crystal; symmetry; system; theory; calculated Eg [eV]
molybdenum monoboride; -; (100) thin film, thickness ≈ 8 Å; PBEsol; 0.00
Tl2HfCl4Br2; C2/m; -; DD-RSH-CAM; 5.11
RbKZnSi; Amm2; -; GW (G0W0 from r²SCAN); 1.12
InGa3Al2N6; C2; (100) surface, 9.6 Å film; HSE06; 2.70
Zr2BrCl3I4; P1; -; r²SCAN0; 4.17
BiIn3Sb2Te9; Cm; nanosheet, layer count 1; HSE06+D3(BJ); 0.66
Sn3Ge4; C2/m; (100) surface, 14.1 Å film, hydrogen-capped; HISS; 0.75
Y6In2C; Fm-3m; (1 1 1) facet, 22.4-Å-thick slab; HISS; 0.00
HfCoAl2; -; (001) film, about 13 Å thick (on the ordered crystal's own axes), with In for the outermost Al; HSE06; 0.00
In3Al2Sb5; I-4m2; -; HSE12s; 1.02
LaZrSbO6; P312; -; HSE06; 5.15
Na2AgCl3; I4/mmm; (1 1 0) facet, 11.1-Å-thick slab; TASK; 4.05